ilmenite-type NiTiO3 | HSE06+D3 (remark: D3 may have made this false; the highest of several in any direction) | wavenumber of the LO mode at the zone centre: 807 cm^-1